Q: What does HSE06 give for a missing Si atom complexed with C-site N (v_Si–N_C) in 3C-SiC [F-43m, cubic]?
A: The total magnetic moment in charge state +1 is 0 μB, the total magnetic moment in charge state 0 is 1 μB and the total magnetic moment in charge state -1 is 2 μB.

Task: estimate the r2SCAN+rVV10 with HSE06 band edges result for a H interstitial defect (H_i) in ordered Mg0.75Cd0.25Te [P-43m, cubic].
Answer: (1+/1-) CTL above the VBM 1.29 eV and (1+/1-) CTL below the CBM 1.46 eV